Simulation summary

## interstitial H near the interface of nitrided SiO2 on the polar faces of 4H-SiC, 1.5 Å into the amorphous SiO2 from interface 1, the Si face, (0001), of 4H-SiC against nitrided SiO2, bonded to 1 C at charge +2, bonded to 1 C at charge -1
TASK results
remark: one site in one model; includes a wider rearrangement of the stack; not converged with the cell's size; the same calculation in HSE06 missed its lab check
ε(+1/0) − E_VBM, 4H-SiC: 1.21 eV